DFT results

Formula; Space group; System; Method; Remark; Result
silicon dangling bond with two Si neighbors and one O neighbor, near the interface of an Al2O3/SiO2 bilayer on Si(001); -; 0.5 Å into the Si from interface 1, the upper (001) face of Si against SiO2, total charge 0, reaction: Si• + H2 → Si-H + H; HISS; "one path at one site in one model; the same calculation in HSE06 missed its lab check"; reaction energy at infinite separation of reactants and products 0.82 eV
rhodium silicide (RhSi); Pnma, no. 62; Ag dissolved, chemical-potential range limited by precipitation of the pure elements or by vacancies forming spontaneously, without other compounds as competing phases; PBEsol on r2SCAN geometries; "the same calculation in r2SCAN missed its lab check; this route is in doubt"; "equilibrium activation energy for diffusion by the Rh vacancy mechanism, relative to its most stable site (Rh-rich limit) 6.11 eV; activation energy for Rh-vacancy-mediated diffusion at equilibrium under Si-rich conditions, referenced to the most stable site 3.85 eV"